Computed values

La2AsSb (space group Imma, No. 74) was studied in PET-OMAD-S (machine-learned potential), where its isotropic shear modulus μ (Hill approximation) equals 13.21 GPa, its polycrystalline Young's modulus (Hill) equals 37.05 GPa, its ω_max(Γ) of the simulation cell equals 144.5 1/cm, its E − E(R-3m ordering) equals 20.44 meV per atom, its polycrystalline Poisson's ratio ν (Hill average) equals 0.402 and its longitudinal sound speed in the polycrystalline material equals 3.595 km s⁻¹. Within PET-MAD-S 1.6 (machine-learned potential), Pb2BiSbTe5 (space group P1, No. 1) is found to have an isotropic shear modulus μ (Hill approximation) of 13.10 GPa, a polycrystalline Young's modulus (Hill) of 32.50 GPa, a polycrystalline Poisson's ratio ν (Hill average) of 0.240, a longitudinal sound speed in the polycrystalline material of 2.341 km s⁻¹, a shear sound speed (polycrystalline) of 1.369 km s⁻¹ and a θD from elastic constants of 136.2 K.